DFT results

Within r2SCAN+rVV10, HfCl$_4$ on clean Ru(0001) (non-dissociative adsorption, θ = 0.99 nm⁻²) is found to have a Bader net charge on the adsorbed molecule or its fragments of -0.32 e and a ΔΦ of 0.16 eV.
H2S adsorbed on bare Mo(110) (coverage 0.89 per nm², intact) was studied in r2SCAN+rVV10 (remark: at best metastable, as a reacted form is lower in r2SCAN+rVV10), where its Bader net charge on the adsorbed molecule or its fragments equals -0.22 e and its ΔΦ equals -0.60 eV.
Within rev-vdW-DF2, adsorbed CH$_2$CHCH on Al-terminated RuAl(100) is found to have a net adsorbate charge (Bader partitioning of the electron density) of -1.62 e, a work function shift on adsorption at 1 adsorbate per 1.07 nm² of 0.27 eV and a highest adsorbate normal-mode frequency (harmonic approximation) of 2992 cm-1.
Within r2SCAN+rVV10, W(NtBu)2(NMe2)2 adsorbed on bare NiSi(010), in the setting Pnma, whose b is the shortest axis (non-dissociative adsorption, θ = 0.44 nm⁻²) (remark: partly dissociated, with a bond stretched by over 18%; the thin slab distorts; the surface is metastable, as it has a lower form) is found to have a Bader net charge on the adsorbed molecule or its fragments of -1.29 e and a ΔΦ of -1.18 eV.
BCl3 adsorbed on θ-TaN(0001), with a full layer of NH in the places of the next N (coverage 1.12 per nm², intact) was studied in r2SCAN+rVV10 (remark: an idealized termination; a bond of the surface opens), where its Bader net charge on the adsorbed molecule or its fragments equals 0.00 e and its ΔΦ equals 2.38 eV.
Within r2SCAN+rVV10, HCOOH adsorbed on hydroxylated bixbyite Y2O3(111), with 3.1 bridging OH per nm² (coverage 0.52 per nm², intact) (remark: at best metastable, as a reacted form is lower in r2SCAN+rVV10) is found to have a Bader net charge on the adsorbed molecule or its fragments of -0.28 e and a shift in the local vacuum level above the surface upon adsorption of 0.30 eV.
Within rev-vdW-DF2, NHN on the (111) surface of rhodium is found to have a net adsorbate charge (Bader partitioning of the electron density) of -0.29 e, a work function shift on adsorption at 1 adsorbate per 1.01 nm² of -0.45 eV and a highest adsorbate normal-mode frequency (harmonic approximation) of 3242 cm-1.
Al2Me6 adsorbed on bare Cu(111) (non-dissociative adsorption, θ = 1.14 nm⁻²) was studied in r2SCAN+rVV10, where its Bader net charge on the adsorbed molecule or its fragments equals -0.02 e and its ΔΦ equals -0.79 eV.
Within rev-vdW-DF2, Ta((CH3)3CN)(N(CH3)2)2 adsorbed on Al-terminated Al3Ta(110) is found to have a net adsorbate charge (Bader partitioning of the electron density) of -0.86 e, a work function shift on adsorption at 1 adsorbate per 1.86 nm² of -0.71 eV and a highest adsorbate normal-mode frequency (harmonic approximation) of 3027 cm-1.
Within r2SCAN+rVV10, adsorption system of SiF$_2$ on hydroxylated HfO$_2$($\bar{1}$11) (monoclinic phase), 2.3 terminal and 2.3 bridging OH nm^-2 (non-dissociative adsorption, θ = 0.76 nm⁻²) is found to have a Bader net charge on the adsorbed molecule or its fragments of 0.13 e and a shift in the local vacuum level above the surface upon adsorption of 0.11 eV.
Within r2SCAN+rVV10, HfI$_4$ adsorbed on Co(0001) precovered with 1 ML H in fcc hollows (non-dissociative adsorption, θ = 1.19 nm⁻²) is found to have a Bader net charge on the adsorbed molecule or its fragments of 0.02 e, a ΔΦ of -0.08 eV and an absolute Hirshfeld spin moment of the adsorbate of 0.00 Bohr magnetons.
Ta(NMe2)5 adsorbed on bare α-Al2O3(0001) (non-dissociative adsorption, θ = 0.73 nm⁻²) was studied in r2SCAN+rVV10 (remark: partly dissociated, with a bond stretched by over 18%; at best metastable, as a reacted form is lower in r2SCAN+rVV10), where its Bader net charge on the adsorbed molecule or its fragments equals 0.03 e and its shift in the local vacuum level above the surface upon adsorption equals -1.19 eV.